Computed values

With r²SCAN, we obtain for YSc15Zr4 (space group P4/mmm) a DOS at the Fermi level of 0.93 per eV per atom.
Calculations on Y12Ni6Pt (space group Im-3) with r²SCAN yield a DOS at the Fermi level of 0.94 per eV per atom.
Calculations on CuCrSnTe4 (space group Imma) with r²SCAN+rVV10 yield a DOS at the Fermi level of 0.22 per eV per atom.
Calculations on ordered Hf2.5Ti2.5Si3 (space group Amm2) with r²SCAN yield a DOS at the Fermi level of 0.42 per eV per atom.
With r²SCAN, we obtain for Pt4CuSn (space group C2/m) a DOS at the Fermi level of 0.41 per eV per atom.
Calculations on PdCuSn4 (space group I4/mcm) with r²SCAN yield a DOS at the Fermi level of 0.36 per eV per atom.
Calculations on Y3RhIn3Ge2 (space group P-62m) with r²SCAN yield a DOS at the Fermi level of 0.25 per eV per atom.
With r²SCAN, we obtain for LaRhPd2Al4 (space group R-3m) a DOS at the Fermi level of 0.42 per eV per atom.
Calculations on Fe3Pt (space group R-3m) with r²SCAN yield a DOS at the Fermi level of 0.51 per eV per atom.
Calculations on ordered HfGe0.5Si0.5 (space group Amm2) with r²SCAN yield a DOS at the Fermi level of 0.22 per eV per atom.
With r²SCAN+rVV10, we obtain for Ba3TiP3 (space group Cmce) a DOS at the Fermi level of 0.49 per eV per atom.
With r²SCAN, we obtain for Pd3GeAs (space group Pmc2_1) a DOS at the Fermi level of 0.36 per eV per atom.
With r²SCAN, we obtain for CrIr8 (space group I4/mmm) a DOS at the Fermi level of 0.78 per eV per atom.
With r²SCAN, we obtain for Fe4NiPd15 (space group P4/mmm) a DOS at the Fermi level of 0.64 per eV per atom.
With r²SCAN, we obtain for MnRuAl2 (space group P4/mmm) a DOS at the Fermi level of 0.23 per eV per atom.
Calculations on Ca2MnPt3Si4 (space group P-4m2) with r²SCAN yield a DOS at the Fermi level of 0.44 per eV per atom.
With r²SCAN, we obtain for Mg2Pd4AuBi (space group R-3m) a DOS at the Fermi level of 0.35 per eV per atom.
With r²SCAN, we obtain for HfV3Ga2N2 (space group P3m1) a DOS at the Fermi level of 0.55 per eV per atom.
With r²SCAN, we obtain for Ba2Pd5P (space group I4mm) a DOS at the Fermi level of 0.23 per eV per atom.
Calculations on CuBeCr4S8 (space group F-43m) with r²SCAN yield a DOS at the Fermi level of 0.45 per eV per atom.
Calculations on Mg3NiAl3Ge2 (space group P-62m) with r²SCAN yield a DOS at the Fermi level of 0.17 per eV per atom.
Calculations on Ta3V8Al (space group P3m1) with r²SCAN yield a DOS at the Fermi level of 1.07 per eV per atom.
With r²SCAN, we obtain for CaPt6Ga12 (space group R-3m) a DOS at the Fermi level of 0.17 per eV per atom.
Calculations on Ag5InGa2 (space group Immm) with r²SCAN yield a DOS at the Fermi level of 0.29 per eV per atom.